formula & case & functional & change in outward electric dipole moment per cell on forming the activated complex from the unreacted surface [e Å] & outward dipole moment change Δμ per cell after the reaction step, relative to the surface before it, excluding any gas-phase product [e Å] \\
\hline
(2×1) phase of H-capped Si(001) & reaction SiH3CH3(g) + H* → SiH2CH3* + H2(g) (exchange with a surface group; the two bonds swap partners) at a surface Si atom, cell area 2.36 nm² & r2SCAN+rVV10 & 0.11 & 0.09 \\